Simulation summary

| crystal | system | method | remark | result |
|---|---|---|---|---|
| dissociation of adsorbed cyclo[C(O)CCH<sub>2</sub>CHCCCH<sub>2</sub>CH<sub>2</sub>] into cyclo[CCCH<sub>2</sub>CH<sub>2</sub>CCCH<sub>2</sub>CH]* and O* on Ir(100) | - | harmonic transition-state theory on optB88-vdW//rev-vdW-DF2 | the same calculation in rev-vdW-DF2 missed its lab check on barriers | log10 of the forward rate constant in s⁻¹ (200 °C) -0.7; log10 of the forward rate constant in s⁻¹ (300 °C) 1.7; log10 of the forward rate constant in s⁻¹ (400 °C) 3.5; log10 of the backward rate constant in s⁻¹ (300 °C, per site at unit coverages) 2.0 |
| the reaction SiHBr* → SiH* + Br* on Mo(321) | - | harmonic transition-state theory on rev-vdW-DF2 | this method missed its lab check on barriers; no saddle, as the path falls straight to the products | log10 of the forward rate constant in s⁻¹ (200 °C) 10.8; log10 of the backward rate constant in s⁻¹ (300 °C, per site at unit coverages) 0.6 |
| BHF<sub>2</sub>* → BHF* + F* on Pt(111) | - | harmonic transition-state theory on optB88-vdW//rev-vdW-DF2 | the same calculation in rev-vdW-DF2 missed its lab check on barriers; only an estimate, as no saddle converged; further bonds break past the saddle | log10 of the forward rate constant in s⁻¹ (200 °C) -1.0; log10 of the forward rate constant in s⁻¹ (300 °C) 1.3; log10 of the forward rate constant in s⁻¹ (400 °C) 3.0; log10 of the reaction probability per collision from the gas (300 °C) -12.1 |
| the reaction Rh(acac)(CO)2* → Rh(CO)2* + acac* on Rh(111) precovered with 6.4 CH3 per nm² | 1.57 nm² cell, acac: acetylacetonate | harmonic transition-state theory on RPBE//rev-vdW-DF2 | DFT didn't follow the whole path; may be too fast, as any rise to the separated fragments isn't counted | log10 of the forward rate constant in s⁻¹ (200 °C) -32.8; log10 of the forward rate constant in s⁻¹ (300 °C) -25.1; log10 of the forward rate constant in s⁻¹ (400 °C) -19.7 |
| dissociation of adsorbed cyclo[CH<sub>2</sub>CH<sub>2</sub>CHCHCH] into adsorbed CpH and H on the Si/Ti-terminated Ti<sub>5</sub>Si<sub>3</sub>(0001) surface | - | harmonic transition-state theory on rev-vdW-DF2 | this method missed its lab check on barriers; the program warned about an electronic state | log10 of the forward rate constant in s⁻¹ (200 °C) 6.8; log10 of the forward rate constant in s⁻¹ (300 °C) 8.0; log10 of the forward rate constant in s⁻¹ (400 °C) 8.9; log10 of the backward rate constant in s⁻¹ (300 °C, per site at unit coverages) -1.5 |
| dissociation of adsorbed HfHNF into adsorbed HfHN and F on the Hf/N-terminated HfN(100) surface | - | harmonic transition-state theory on rev-vdW-DF2 | this method missed its lab check on barriers | log10 of the forward rate constant in s⁻¹ (200 °C) 0.1; log10 of the forward rate constant in s⁻¹ (300 °C) 2.3; log10 of the forward rate constant in s⁻¹ (400 °C) 3.9; log10 of the backward rate constant in s⁻¹ (300 °C, per site at unit coverages) 6.5 |
| loss of one H atom from adsorbed CH<sub>3</sub>CHNCH<sub>3</sub> to the surface, forming CH<sub>3</sub>CNCH<sub>3</sub>* and H*, on Al-terminated Ni<sub>2</sub>Al<sub>3</sub>(10-11) | - | harmonic transition-state theory on rev-vdW-DF2 | this method missed its lab check on barriers | log10 of the forward rate constant in s⁻¹ (200 °C) 8.6; log10 of the forward rate constant in s⁻¹ (300 °C) 9.5; log10 of the forward rate constant in s⁻¹ (400 °C) 10.1; log10 of the backward rate constant in s⁻¹ (300 °C, per site at unit coverages) 8.7; log10 of the reaction probability per collision from the gas (300 °C) 0.0 |
| reaction Mo(N(CH3)2)4* → Mo(N(CH3)2)3* + N(CH3)2* on Si-terminated tetragonal MoSi2(112) precovered with 3.6 N(CH3)2 per nm² | surface cell area 1.65 nm² | harmonic transition-state theory on r2SCAN+rVV10//rev-vdW-DF2 | the same calculation in rev-vdW-DF2 missed its lab check on clean surfaces' barriers; may be too fast, as any rise to the separated fragments isn't counted | log10 of the forward rate constant in s⁻¹ (200 °C) 0.0; log10 of the forward rate constant in s⁻¹ (300 °C) 2.0; log10 of the forward rate constant in s⁻¹ (400 °C) 3.4; log10 of the reaction probability per collision from the gas (300 °C, if the layer doesn't block it) -9.9 |
| reaction Ru(Me-amd)2(CO)2* → Ru(CH3NC(CH3)NCH2)(Me-amd)(CO)2* + H* on Ru(0001) precovered with 5.0 O per nm² | 1.59 nm² cell, Me-amd: N,N'-dimethylacetamidinate | harmonic transition-state theory on optB88-vdW//rev-vdW-DF2 | the same calculation in rev-vdW-DF2 missed its lab check on clean surfaces' barriers; may be too fast, as any rise to the separated fragments isn't counted | log10 of the forward rate constant in s⁻¹ (200 °C) 8.0; log10 of the forward rate constant in s⁻¹ (300 °C) 8.9; log10 of the forward rate constant in s⁻¹ (400 °C) 9.5 |
| breakdown of CH<sub>3</sub>NCH<sub>2</sub> already adsorbed on Co/Si-terminated CoSi<sub>2</sub>(110) into CH<sub>3</sub>N* and CH<sub>2</sub>* | - | harmonic transition-state theory on RPBE//rev-vdW-DF2 | - | log10 of the forward rate constant in s⁻¹ (200 °C) 2.4; log10 of the forward rate constant in s⁻¹ (300 °C) 4.3; log10 of the forward rate constant in s⁻¹ (400 °C) 5.6; log10 of the backward rate constant in s⁻¹ (300 °C, per site at unit coverages) -2.5; log10 of the reaction probability per collision from the gas (300 °C) -4.0 |
| splitting of surface-bound CoCl<sub>2</sub> into surface-bound CoCl and Cl on the Al/Co-terminated (110) face of CoAl already carrying 6.6 CH<sub>3</sub> adsorbates per square nanometer | surface cell area 0.91 nm² | harmonic transition-state theory on RPBE//rev-vdW-DF2 | the layer rearranges into a higher form than its reference, and a lower one may exist | log10 of the forward rate constant in s⁻¹ (200 °C) 5.0; log10 of the forward rate constant in s⁻¹ (300 °C) 6.3; log10 of the forward rate constant in s⁻¹ (400 °C) 7.3 |
| reaction Ni(tmeda)Cl2* → NiCl2* + tmeda* on Ni(111) | tmeda: tetramethylethylenediamine | harmonic transition-state theory on r2SCAN+rVV10//rev-vdW-DF2 | the same calculation in rev-vdW-DF2 missed its lab check on barriers; may be bound too weakly, as this method favours another spin; the barrier may be far too high, as the path may not begin at the reactant's lowest pose; it probably has a faster way to split; only an estimate, as no saddle converged | log10 of the forward rate constant in s⁻¹ (200 °C) 10.2; log10 of the forward rate constant in s⁻¹ (300 °C) 10.7; log10 of the forward rate constant in s⁻¹ (400 °C) 11.1; log10 of the backward rate constant in s⁻¹ (300 °C, per site at unit coverages) 8.4; log10 of the reaction probability per collision from the gas (300 °C) 0.0 |
| SiBr<sub>3</sub>CH<sub>3</sub>(ads) → SiBr<sub>3</sub>(ads) + CH<sub>3</sub>(ads) on C54-TiSi<sub>2</sub>(131), Si/Ti-terminated, Miller indices referred to axes a < b < c | - | harmonic transition-state theory on optB88-vdW//rev-vdW-DF2 | the same calculation in rev-vdW-DF2 missed its lab check on barriers; only an estimate, as no saddle converged; further bonds break past the saddle | log10 of the forward rate constant in s⁻¹ (200 °C) 6.7; log10 of the forward rate constant in s⁻¹ (300 °C) 7.6; log10 of the forward rate constant in s⁻¹ (400 °C) 8.3; log10 of the backward rate constant in s⁻¹ (300 °C, per site at unit coverages) -2.2; log10 of the reaction probability per collision from the gas (300 °C) 0.0 |
| reaction Cu(P(CH3)3)(acac)* → Cu(P(CH3)3)* + acac* on Al-terminated θ-CuAl2(001) precovered with 8.2 O per nm² | 1.83 nm² cell, acac: acetylacetonate | harmonic transition-state theory on optB88-vdW//rev-vdW-DF2 | the same calculation in rev-vdW-DF2 missed its lab check on clean surfaces' barriers; the surface itself rearranges; the layer rearranges into a lower form than its reference; it may split as it lands; the layer has a lower arrangement that the search missed; the saddle has no imaginary mode on a rigid slab; counts from the reactant's rearranged layer; the search may have missed a lower arrangement of the layer; the saddle is mainly another motion than the bond's breaking | log10 of the forward rate constant in s⁻¹ (200 °C) 11.4; log10 of the forward rate constant in s⁻¹ (300 °C) 11.6; log10 of the forward rate constant in s⁻¹ (400 °C) 11.7 |
| the reaction AlH2(Cp)* → AlH(Cp)* + H* on Al/Ru-terminated RuAl(110) | - | harmonic transition-state theory on optB88-vdW//rev-vdW-DF2 | the same calculation in rev-vdW-DF2 missed its lab check on barriers; an adsorbate's ring lies on the surface, and has nearly left its metal | log10 of the forward rate constant in s⁻¹ (200 °C) 11.8; log10 of the forward rate constant in s⁻¹ (300 °C) 12.0; log10 of the forward rate constant in s⁻¹ (400 °C) 12.2 |
| Al(N(CH<sub>3</sub>)<sub>2</sub>)2* + ZrI<sub>4</sub>* → Al(N(CH<sub>3</sub>)<sub>2</sub>)2I* + ZrI<sub>3</sub>* at the Al-terminated D0_23-type ZrAl<sub>3</sub>(110) surface | - | harmonic transition-state theory on r2SCAN+rVV10//rev-vdW-DF2 | the same calculation in rev-vdW-DF2 missed its lab check on barriers | log10 of the forward rate constant in s⁻¹ (200 °C, per site at unit coverages) 6.3; log10 of the forward rate constant in s⁻¹ (300 °C, per site at unit coverages) 7.4; log10 of the forward rate constant in s⁻¹ (400 °C, per site at unit coverages) 8.1; log10 of the backward rate constant in s⁻¹ (300 °C, per site at unit coverages) 9.1 |